Calculated properties

BLYP predicts that CuAu2In2 [P-3m1] (remark: doubtful: it includes the strain energy of another functional's geometry) has a ΔEf of -0.05 eV/atom.

PBEsol predicts that PbSiO4 [F-43m] has a ΔEf of -1.51 eV/atom.